{"compound": "bond scission in AlH(CH3)2* giving AlH(CH3)* and CH3* on the Al-terminated (110) facet of Al3Ta bearing 17.2 Al adatoms per nm²", "system": "1.4 nm² surface supercell", "method": "rev-vdW-DF2", "remark": "this method missed its lab check on clean surfaces' barriers; the surface itself rearranges; the barrier may be too high, as the path starts above the reactants' lowest state", "reverse activation barrier from the separately adsorbed products [eV]": 0.19}
{"compound": "surface reaction CH3CH2I(ad) → CH3CHI(ad) + H(ad) on ethylbenzene-modified Mo(110) (1.7 molecules nm⁻²)", "system": "1.75 nm² cell, PhEt: ethylbenzene", "method": "rev-vdW-DF2", "remark": "this method missed its lab check on clean surfaces' barriers; an adsorbed state may be short-lived; the barrier may be far too high, as the path may not begin at the reactant's lowest pose; the layer rearranges into a higher form than its reference, and a lower one may exist; the search may have missed a lower arrangement of the layer; the path may rise further; only an estimate, as no saddle converged; further bonds break past the saddle; the top lies below the separated reactants or products", "reverse activation barrier from the separately adsorbed products [eV]": -1.27}